## lutetium monotelluride [P6₃/mmc]
DFT-PBEsol results
remark: doubtful
density of states within about 0.2 eV of the Fermi level: 0.364 states/eV per atom